Task: estimate the r2SCAN meta-GGA result for a Sn_Mg center in MgO (total magnetic moment 0 μB for q = +2 and 1 μB for q = +1) (remark: one charge is never the lowest (negative U); from an extrapolated curve; such barriers missed their lab check, and real ones can be far lower).
Answer: classical capture barrier from the configuration-coordinate curves (electron capture at charge +2) 0.04 eV, Marcus capture barrier (electron capture at charge +2) 0.02 eV and Marcus capture barrier (hole capture at charge +1) 0.87 eV

Task: estimate the r2SCAN meta-GGA result for a H_i center in zincblende ZnS (total magnetic moment 1 μB for q = 0 and 0 μB for q = -1) (remark: one charge is never the lowest (negative U); from an extrapolated curve; such barriers missed their lab check, and real ones can be far lower).
Answer: classical capture barrier from the configuration-coordinate curves (hole capture at charge -1) 0.18 eV